## clean Ru(0001) surface, (2,4-dimethylpentadienyl)(ethylcyclopentadienyl)ruthenium adsorbed, supercell area of 1.01 nm²
transition-state theory on optB88-vdW//r2SCAN+rVV10 results
remark: not checked against measurements; crowded by its periodic images; the adsorbed molecule has a nearly broken bond
Arrhenius activation energy E_a,des for desorption of the intact molecule, T = 250 °C: 2.69 eV
log10 of the molecular desorption rate constant in s⁻¹ at 150 °C: -12.7
log10 of the molecular desorption rate constant in s⁻¹ at 250 °C: -6.5
log10 of the molecular desorption rate constant in s⁻¹ at 350 °C: -2.3
log10 of the molecular desorption rate constant in s⁻¹ at 450 °C: 0.6

## IGZO (InGaZnO4) [No. 10], N_{O}-F_{O}, C1-symmetry configuration with q = 0, row-wise Ga–Zn order
PBEsol at r2SCAN's lattice results
interatomic distance d_N–Ga from the defect N, averaged over 2 adjacent Ga atoms: 1.886 angstrom
bond length r(F–Ga) in the defect centre: 1.928 angstrom

## silicon-doped wurtzite AlN (6.25% of the cation sites) with 2.08% compensating cation vacancies, σ = 0, single SQS configuration, Al44Si3N48
r²SCAN results
c-axis longitudinal speed of sound under open-circuit conditions: 11.08 km s⁻¹

## reaction Mo(CH2CHCH2)Cp(CO)2* → Mo(CH2CHCH2)Cp(CO)* + CO* on Mo(110) precovered with 1.1 (Cp) per nm², A = 1.75 nm²
harmonic transition-state theory on rev-vdW-DF2 results
remark: this method missed its lab check on clean surfaces' barriers; may be too fast, as any rise to the separated fragments isn't counted
log10(s_r) at 300 °C, with s_r the reactive sticking coefficient without blocking by the layer: 0.0